With rev-vdW-DF2, we obtain for the band of the antisymmetric Si-N stretch of NH bonded to two Si (mixed with the bend of NH bonded to two Si; one mode per cell) at the reacting site after the step N-H* + MoCl5 → N-MoCl4* + HCl on β-Si3N4(0001) (NH2: 6.0 nm⁻², NH: 6.0 nm⁻²) (1.5 nm² cell) (remark: such values missed their lab check in r2SCAN+rVV10; the product may have lower forms; less sure, as it couples to atoms that were held) a harmonic wavenumber of 912 cm-1. Calculations on substitutional Ga on the Si site complexed with interstitial O in 4H-SiC in P63mc, no. 186 (4H polytype, charge +1, Cs symmetry, local vibrational mode: the highest of 3, mainly a stretch of C-O) with r²SCAN yield a harmonic wavenumber of 1335 cm-1, a harmonic wavenumber (¹⁸O in place of ¹⁶O at the defect's O) of 1303 cm-1 and a harmonic wavenumber (¹³C in place of ¹²C at a C 1.31 Å from the defect's O) of 1306 cm-1. Calculations on the band of the rock of CH3 bonded to C (mixed with the rock of CH3 bonded to N; C-C stretch of CH3 bonded to C; the highest in wavenumber of 3 such; 4 modes per cell) at the reacting site after the step O-H* + Hf(NEtMe)4 → O-Hf(NEtMe)3* + HNEtMe on (2×1)-reconstructed Si(100) surface with each dimer capped by one OH and one H and all OH on the same side of the row (1.2 nm² cell) with GGA-PBEsol (remark: the product may have lower forms) yield a harmonic wavenumber (intensity-weighted mean) of 1053 cm-1. With r²SCAN, we obtain for substitutional C on the O site complexed with substitutional Sr on the Hf site in baddeleyite-type HfO2 (charge -2, at a 3-fold site of O, C1 symmetry, local vibrational mode: the only one, an asymmetric Hf-C-Hf stretch) (remark: its lab check passed, but had no case like this) a harmonic wavenumber of 894 cm-1 and a harmonic wavenumber (¹³C in place of ¹²C at the defect's C) of 865 cm-1.